Task: estimate the r2SCAN with HSE06's shift result for glassy Ti0.62Pb0.38O1.62 (remark: a learned potential made the glass).
Answer: calculated Tauc gap 3.59 eV and refractive index at 633 nm 2.373

Q: What does r2SCAN with HSE06's shift give for glassy Ta0.61Ge0.28Bi0.11O2.25 (remark: a learned potential made the glass)?
A: The calculated Tauc gap is 4.65 eV and the refractive index at 633 nm is 2.046.

Q: What does r2SCAN with HSE06's shift give for glassy Ge10Sb30Se36Te24 (remark: a learned potential made the glass; this method failed a lab check: Tauc gap, between like materials)?
A: The calculated Tauc gap is 0.984 eV.

Task: estimate the r2SCAN with HSE06's shift result for glassy La0.5Zr0.5OxNy (N/(N+O) = 0.25) (remark: a learned potential made the glass).
Answer: calculated Tauc gap 3.44 eV and refractive index at 633 nm 2.292

Q: What does r2SCAN with HSE06's shift give for amorphous Ti50Hf25La25 oxide (remark: a learned potential made the glass)?
A: The calculated Tauc gap is 4.47 eV and the refractive index at 633 nm is 2.166.

Task: estimate the r2SCAN with HSE06's shift result for glassy Ge20S35Te45 (remark: a learned potential made the glass; this method failed a lab check: Tauc gap, between like materials).
Answer: calculated Tauc gap 0.842 eV

Q: What does r2SCAN with HSE06's shift give for glassy Zr0.58Hf0.31Ti0.11O2 (remark: a learned potential made the glass)?
A: The calculated Tauc gap is 4.45 eV and the refractive index at 633 nm is 2.185.

Q: What does r2SCAN with HSE06's shift give for amorphous Zr67Ti33 oxide (remark: a learned potential made the glass)?
A: The calculated Tauc gap is 4.30 eV and the refractive index at 633 nm is 2.260.

Q: What does r2SCAN with HSE06's shift give for glassy Ge0.44Al0.25Zr0.2Si0.11O1.875 (remark: a learned potential made the glass)?
A: The calculated Tauc gap is 5.18 eV and the refractive index at 633 nm is 1.775.

Q: What does r2SCAN with HSE06's shift give for amorphous Si70B30 oxide (remark: a learned potential made the glass)?
A: The calculated Tauc gap is 8.36 eV and the refractive index at 633 nm is 1.465.

Task: estimate the r2SCAN with HSE06's shift result for glassy Ge21Sb25Se29Te25 (remark: a learned potential made the glass; this method failed a lab check: Tauc gap, between like materials).
Answer: calculated Tauc gap 0.751 eV

Task: estimate the r2SCAN with HSE06's shift result for glassy Bi0.15Nb0.15Zr0.06Te0.64O2 (remark: a learned potential made the glass).
Answer: calculated Tauc gap 3.64 eV and refractive index at 633 nm 2.192

Q: What does r2SCAN with HSE06's shift give for glassy Ge15P10Se40Te35 (remark: a learned potential made the glass; this method failed a lab check: Tauc gap, between like materials)?
A: The calculated Tauc gap is 1.06 eV.

Task: estimate the r2SCAN with HSE06's shift result for glassy Si0.65Al0.35OxNy (N/(N+O) = 0.22) (remark: a learned potential made the glass).
Answer: calculated Tauc gap 5.82 eV and refractive index at 633 nm 1.672

Task: estimate the r2SCAN with HSE06's shift result for amorphous Sb50As20Te18S12 (remark: a learned potential made the glass; this method failed a lab check: Tauc gap, between like materials).
Answer: calculated Tauc gap 0.317 eV

Task: estimate the r2SCAN with HSE06's shift result for glassy S40Sb41Te19 (remark: a learned potential made the glass; this method failed a lab check: Tauc gap, between like materials).
Answer: calculated Tauc gap 1.14 eV

Q: What does r2SCAN with HSE06's shift give for glassy Ti0.61Ge0.39O2 (remark: a learned potential made the glass)?
A: The calculated Tauc gap is 4.26 eV and the refractive index at 633 nm is 2.129.

Task: estimate the r2SCAN with HSE06's shift result for glassy Hf0.67Lu0.33OxNy (N/(N+O) = 0.34) (remark: a learned potential made the glass).
Answer: calculated Tauc gap 3.50 eV and refractive index at 633 nm 2.318

Q: What does r2SCAN with HSE06's shift give for glassy Si0.52Al0.24Y0.24O1.76 (remark: a learned potential made the glass)?
A: The calculated Tauc gap is 6.49 eV and the refractive index at 633 nm is 1.646.

Task: estimate the r2SCAN with HSE06's shift result for glassy Si0.86Al0.14O1.93 (remark: a learned potential made the glass).
Answer: calculated Tauc gap 7.25 eV and refractive index at 633 nm 1.481

Task: estimate the r2SCAN with HSE06's shift result for glassy Si0.62Al0.3Y0.08OxNy (N/(N+O) = 0.45) (remark: a learned potential made the glass).
Answer: calculated Tauc gap 4.77 eV and refractive index at 633 nm 1.835

Task: estimate the r2SCAN with HSE06's shift result for glassy Pb0.5Ti0.5O1.5 (remark: a learned potential made the glass).
Answer: calculated Tauc gap 3.50 eV and refractive index at 633 nm 2.357

Q: What does r2SCAN with HSE06's shift give for glassy Ge15Se34Te51 (remark: a learned potential made the glass; this method failed a lab check: Tauc gap, between like materials)?
A: The calculated Tauc gap is 0.870 eV.

Task: estimate the r2SCAN with HSE06's shift result for glassy Hf0.92Lu0.08OxNy (N/(N+O) = 0.5) (remark: a learned potential made the glass).
Answer: calculated Tauc gap 3.25 eV and refractive index at 633 nm 2.473